Calculations on an In atom (bonded to 5 O; to 6 O without the defect; 2.34 Å from the defect) at an O vacancy (charge 0; the missing O was bonded to 2 In and 2 Zn; nearest metals In at 1.5 Å, Zn at 2.3 Å, In at 2.3 Å, Zn at 3.3 Å and Ga at 3.4 Å) in low-density non-crystalline InGaZnO₄ (mass density 5.24 g/cm³) with LAK on r²SCAN geometries (remark: such values missed their lab check, which had only other elements; a learned potential made the glass) yield a ¹¹⁵In quadrupolar coupling constant C_Q of -127 MHz.